hydroxylated monoclinic HfO2(-111) surface (2.3 terminal OH/nm², 2.3 bridging OH/nm²), O atom (bonded to C, and to Hf of the surface) of intact adsorbed CF3COOH, coverage 0.76 per nm² / r²SCAN+rVV10 (remark: at best metastable, as a reacted form is lower; a bond of the surface opens) / O–C bond length 1.32 Å / O–Hf(surf) bond length 2.07 Å / height relative to the topmost heavy atom of the surface before adsorption 0.3 Å